crystal & system & theory & remark & result \\
\hline
bare Ru(0001) slab & reaction Ru(tmm)(CO)3 → C7H5O3Ru* + H* (by C-H scission; Ru(tmm)(CO)3 = tricarbonyl(trimethylenemethane)ruthenium) at a full inhibitor layer of (tert-butyl)(dimethylamino)dimethylsilane (bound by SiMe2(tBu)(NMe2) → SiC8H20N* + ½ H2; 1.9 per nm²), supercell area of 1.57 nm² & r2SCAN+rVV10 & not checked against measurements; the inhibitors move aside, over an unknown barrier & reaction energy from the separated reactants to the adsorbed products -0.27 eV \\
amorphous WO3 with 4.1 OH per nm² (a model of tungsten's native oxide) & reaction [C4H9O3P]H* + Hf(NMe2)4 → [C4H9O3P]Hf(NMe2)3* + HNMe2 (Hf(NMe2)4 = tetrakis(dimethylamido)hafnium) at a full inhibitor layer of butylphosphonic acid (bound by BuPO3H2 + OH* → PC4H10O3* + H2O; 1.4 per nm²), 1.46 nm² cell & HSE06-D3(BJ)//r2SCAN+rVV10 & not checked against measurements; its electronic state is in doubt; may be too low, as electrons probably enter the slab's coarsely sampled conduction band; one patch of a glass that a learned potential made & reaction energy from the separated reactants to the adsorbed products -2.11 eV; overall energy change of reaction from isolated reactants to isolated products -1.26 eV \\
bare W(110) slab & reaction C3H7O* → C3H7* + O* at a full inhibitor layer of isopropanol (bound by iPrOH → C3H7O* + ½ H2; 4.0 per nm²), supercell area of 1.48 nm² & optB88-vdW//r2SCAN+rVV10 & r2SCAN+rVV10 missed its lab check on layers' densities and losses; the products may lie far above their lowest places & reaction energy with products adsorbed -0.61 eV \\
β-Si3N4(0001) with 6.0 OH and 6.0 NH per nm², carrying the product of O-H* + Mo(PhEt)2 → O-Mo(PhEt)(PhEt·H)* & reaction Mo(PhEt)(PhEt·H)* + H2 → MoH(PhEt)(PhEt·H)* + H* (with that H on an atom that held the fragment), supercell area of 1.50 nm² & ωB97M-V//r2SCAN+rVV10 & not checked against measurements; a product has no bond to the surface, and might desorb; other bonds change too; the reference surface relaxed to a lower form; the slab has a lower form; the surface rearranged as it relaxed & reaction energy from the separated reactants to the adsorbed products -0.57 eV \\